intermetallic PdAgSn₄ (P4/mmm, tetragonal) | r2SCAN | density of states within about 0.2 eV of the Fermi level 0.388 states/eV per atom | Drude plasma energy (mean over directions) 6.594 eV | Drude plasma energy (in the basal plane) 6.301 eV | Drude plasma energy (along c) 7.145 eV | resistivity times mean free path, ρλ (mean over directions) 12.07 10⁻¹⁶ Ω m² | resistivity times mean free path, ρλ (in the basal plane) 12.94 10⁻¹⁶ Ω m²
intermetallic AgAl (Pmma, orthorhombic) | LDA (VWN) | density of states within about 0.2 eV of the Fermi level 0.201 states/eV per atom | mean Fermi velocity 8.988 10⁵ m/s
intermetallic Y₃Ru₂Au (P4/mmm, tetragonal) | rMGGAC | density of states within about 0.2 eV of the Fermi level 0.501 states/eV per atom
FeB-type HfSi | r2SCAN | density of states within about 0.2 eV of the Fermi level 0.204 states/eV per atom
scandium ruthenium cobalt carbide (ScRuCo₂C) (P4/mmm, tetragonal), +2% biaxial strain in the (001) plane, other dimensions held | TASK | density of states within about 0.2 eV of the Fermi level 0.386 states/eV per atom | spin polarisation near the Fermi level -15.94 % | largest spin moment on one atom 1.143 μB
intermetallic LaAg₂Al₂ (I4/mmm, tetragonal), at 3 GPa | r2SCAN | density of states within about 0.2 eV of the Fermi level 0.550 states/eV per atom
intermetallic Cu₃Sn (P6₃/mmc, hexagonal), +1.5% biaxial strain in the (11-20) plane | LDA (VWN) (remark: doubtful) | density of states within about 0.2 eV of the Fermi level 0.285 states/eV per atom
intermetallic BaSc₂AgZn (I4mm, tetragonal) | HSE06 | density of states within about 0.2 eV of the Fermi level 0.989 states/eV per atom | shear modulus (Hill average) 14.66 GPa | Young's modulus (Hill average) 38.93 GPa | elastic constant C11 68.69 GPa | elastic constant C12 27.77 GPa | elastic constant C13 28.71 GPa